Computed values

[RPBE//rev-vdW-DF2] reaction SiCH3* + H* → CH4* + Si* on Si-terminated C54-TiSi2(111) (remark: not checked against measurements; the surface itself rearranges): ΔE of reaction with adsorbates at infinite separation = -0.12 eV
[scalar-relativistic PBE0] Mg–Ta pair (neutral atoms, isolated), energies in the center-of-mass system, collision at zero impact parameter, lowest state found (remark: not checked against measurements; lacks spin-orbit coupling, which matters here): distance of closest approach at 1 eV = 2.178 angstrom, distance of closest approach at 3 eV = 1.968 angstrom, distance of closest approach at 10 eV = 1.630 angstrom, distance of closest approach at 30 eV = 1.318 angstrom, distance of closest approach at 100 eV = 1.018 angstrom
[r²SCAN] cassiterite (SnO2), Gd_{Sn}: r_min(Gd–O), charge state q = 0 = 2.14 angstrom, magnitude of the Gd displacement from its lattice site for defect charge 0 = 0.23 angstrom, r_min(Gd–O), charge state q = -1 = 2.20 angstrom, magnitude of the Gd displacement from its lattice site for defect charge -1 = 0.01 angstrom
[a collision-limit estimate on CCSD(T)//PBE0-D3(BJ)] gas-phase reaction MgBr2 → MgBr + Br (remark: not checked against measurements): log10 of the upper-bound first-order rate constant (s⁻¹) in the high-pressure limit at 200 °C = -27.3, log10 of the upper-bound first-order rate constant (s⁻¹) in the high-pressure limit at 300 °C = -19.6, log10 of the upper-bound first-order rate constant (s⁻¹) in the high-pressure limit at 400 °C = -14.3